First-principles data

The etch step (*O)2SiF2 + FNO(g) → (*O)SiF3 + *ONO (FNO breaking the Si-O back bond) on (0001) face of alpha-quartz SiO<sub>2</sub> bearing 9.7 fluorine atoms per square nanometer (in-plane cell area of 1.44 nm²) was studied in HSE06-D3(BJ)//r²SCAN+rVV10 with a ωB97M-V cluster correction (remark: r2SCAN+rVV10 missed its lab check on barriers; a lower path may exist), where its energy barrier from the adsorbed reactants to the transition state equals 0.82 eV, its saddle-point energy relative to the separated-reactant asymptote equals 0.67 eV, its reverse barrier equals 0.28 eV and its overall energy barrier (largest rise from any state to a later one) equals 0.82 eV.
Within r²SCAN+rVV10, the etch step (*Ge)2SiCl2 + Cl(g) → (*Ge)SiCl3 + *Ge• (Cl• breaking the Si-Ge back bond, from the Si side; once the site has reacted with 1 Cl2; Ge in place of two of the site's Si neighbours) on Si(100)-(2×1), with one Cl on each dimer atom (1.18 nm² cell) (remark: this method missed its lab check on barriers; includes the strain of a crowded layer; semilocal DFT tends to lower or remove radicals' barriers; the path was followed in a higher electronic state; the saddle may be that of another motion) is found to have an intrinsic activation energy (relative to the adsorbed reactant) of 0.06 eV and a reverse barrier of 2.42 eV.